First-principles data

compound, space group, functional, result
InCu₂Ca, P4/mmm, GAM, Debye temperature derived from elastic moduli 272.7 K
Ta3Li2, I4/mmm, DFT-HSE06, theoretical band-gap energy 0.0 eV